Simulation summary

We ran DFT-PBEsol on ordered GaSb₀.₅PAs₀.₅ (Imm2) and found that its compression modulus is 50 GPa.
When Mn₂FeNi (P4/mmm) ((100) biaxial strain, ε∥ = -2.25%, ε⊥ = 0) is calculated with DFT-PBEsol, the DOS within ~0.2 eV of EF is 1.099 states/eV per atom, the Fermi velocity averaged over the Fermi surface is 2.290 10⁵ m/s, the spin polarisation in the vicinity of the Fermi level is 21.55 %, the highest spin moment of any atom is 2.623 μB and the direction-averaged in-plane stress σip (positive for tension) is -9.507 GPa.